formula  case  theory  WF [eV]
CrB-type calcium monosilicide(100)  13.5-Å-thick slab  r2SCAN  3.62